Task: estimate the optB88-vdW//r2SCAN+rVV10 result for the reaction [C5HF6O2]* + HfCp(NMe2)3 → NMe2* + [C5HF6O2]Hf(C5H5)(NMe2)2* (HfCp(NMe2)3 = (cyclopentadienyl)tris(dimethylamido)hafnium) at a full inhibitor layer of hexafluoroacetylacetone (enol) (bound by Hhfac + OH* → C5HO2F6* + H2O; 2.5 per nm²) on amorphous HfO₂ with 6.7 OH/nm² (1.19 nm² supercell) (remark: not checked against measurements; from a constrained structure, not a true saddle; one patch of a glass that a learned potential made).
Answer: saddle-point energy relative to the isolated reactants 3.27 eV and activation barrier from the adsorbed state 4.25 eV

Q: What does ωB97X-D3(BJ) give for gaseous WPhF5⁻ (doublet, anion of: pentafluoro(phenyl)tungsten)?
A: The maximum F–W–F valence angle is 179 °.